Calculated properties

[r²SCAN+rVV10] RbAgCdCl4 [P21/m]: formation energy from the elements = -1.42 eV/atom
[DFT-r2SCAN] LaHfNbO6 [P-31c]: formation energy from the elements = -3.48 eV/atom
[DFT-r2SCAN] Au2InSb [Amm2]: formation energy from the elements = -0.11 eV/atom
[DFT-r2SCAN] CaIr2Ga3 [Cmcm]: formation energy from the elements = -0.63 eV/atom
[DFT-r2SCAN] Ba2La4Ti5O18 [R3m]: formation energy from the elements = -3.52 eV/atom
[DFT-r2SCAN] Rb3LiPu2O9 [P-3m1]: formation energy from the elements = -2.28 eV/atom
[r²SCAN+rVV10] C13H14N4O5 [P-1]: formation energy from the elements = -0.15 eV/atom
[DFT-r2SCAN] cesium tetraazidopalladate(II) [P21/c]: formation energy from the elements = 0.18 eV/atom
[DFT-r2SCAN] Na2AgPtO4 [P2/m]: formation energy from the elements = -1.01 eV/atom
[r²SCAN+U+rVV10] Tl3CoBr6 [Cmc21]: formation energy from the elements = -0.71 eV/atom
[r²SCAN+U] Bi2MgVO6 [P21/c]: formation energy from the elements = -2.04 eV/atom
[r²SCAN+U] KLi3Cu4F12 [C2/m]: formation energy from the elements = -2.37 eV/atom
[DFT-r2SCAN] LiMnSnS4 [Imma]: formation energy from the elements = -0.89 eV/atom
[DFT-r2SCAN] Ba2ZnIn [P4/mmm]: formation energy from the elements = -0.34 eV/atom
[DFT-r2SCAN] SrPdSi3 [I4mm]: formation energy from the elements = -0.53 eV/atom
[DFT-r2SCAN] Hf2Pd4Au3 [C2/m]: formation energy from the elements = -0.67 eV/atom